Calculated properties

At the DFT-PBEsol level, the band of the torsion of CH3 bonded to C (one mode per cell) at the reacting site after the step O-H* + Mo(NtBu)2(NMe2)2 → O-Mo(NtBu)2(NMe2)* + HNMe2 on (101) surface of α-cristobalite SiO2 with 4.9 Q³ silanols/nm² (1.6 nm² cell) (remark: not checked against measurements; the product may have lower forms; rough, from few k-points) shows an IIR per cell (in-plane, x + y) of 6.8 km/mol.

According to rev-vdW-DF2, the band of the Si-N stretch of NH2 bonded to Si (mixed with the motion of the slab's own bonds; one mode per cell) at the reacting site before the step N-H* + Si(nPr)Cl3 → N-Si(nPr)Cl2* + HCl on (0001) surface of β-Si3N4 bearing 6.0 NH2 and 6.0 NH per square nanometer (1.5 nm² cell) (remark: not checked against measurements) has an integrated IR absorption intensity per cell, polarised along the surface normal of 18 km/mol.

According to r²SCAN+rVV10, the band of the bend of OH bonded to two Al (the lower in wavenumber of 2 such; 5 modes per cell) on hydroxylated α-Al2O3(0001) with a bridging OH density of 15.3 nm⁻² (1.4 nm² cell) (remark: not checked against measurements) has an integrated IR absorption intensity per cell, polarised along the surface normal of 3.0 km/mol.

At the rev-vdW-DF2 level, the band of the Si-H stretch of SiH bonded to three Si (the higher in wavenumber of 2 such; 3 modes per cell) at the reacting site after the step Si-H* + SiMe3(NMe2) → Si-SiMe3* + HNMe2 on Si(111), with one H on each top Si atom (1.2 nm² cell) (remark: not checked against measurements; the product may have lower forms) shows an integrated IR absorption intensity per cell, polarised along the surface normal of 27 km/mol.

According to r²SCAN+rVV10, the band of the skeletal bend at Hf bonded to six O (mixed with the skeletal bend at Mo bonded to five C and O; skeletal bend at Hf bonded to seven O; one mode per cell) at the reacting site after the step Mo(CO)6 → Mo(CO)5* + CO on OH-covered monoclinic HfO2(-111) (2.3 terminal OH nm⁻², 2.3 bridging OH nm⁻²) (1.3 nm² cell) (remark: not checked against measurements; the product may have lower forms; less sure, as it couples to atoms that were held) has an integrated IR absorption intensity per cell, polarised along the surface normal of 2.2 km/mol.

According to rev-vdW-DF2, the band of the bend of SiH bonded to two C and Si (the higher in wavenumber of 2 such; 3 modes per cell) at the reacting site before the step CH3(g) + H* → CH4(g) (at a surface Si atom) on H-covered 3C-SiC(001)-2×1 (1.5 nm² cell) (remark: not checked against measurements; less sure, as it couples to atoms that were held) has an integrated IR absorption intensity per cell, polarised along the surface normal of 0.5 km/mol.

At the r²SCAN+rVV10 level, the band of the N-N stretch of NH bonded to Al and N (mixed with the skeletal bend at Al bonded to four N; one mode per cell) at the reacting site after the step N2H4(g) → N2H3* + H* (at two bonded surface atoms (bare Al and bare N)) on clean AlN(10-10) (1.2 nm² cell) (remark: not checked against measurements; the product may have lower forms) shows an integrated IR absorption intensity per cell, polarised along the surface normal of 17 km/mol.

According to DFT-PBEsol, the band of the wag of SiH2 bonded to Ge and Si (one mode per cell) at the reacting site after the step Si2H6(g) → Si2H5* + H* (at two bonded surface atoms (bare Ge and bare Ge)) on H/Ge(110) (H-capped everywhere but the reacting site) (1.4 nm² cell) (remark: not checked against measurements; the product may have lower forms) has an integrated IR absorption intensity per cell, polarised along the surface normal of 57 km/mol.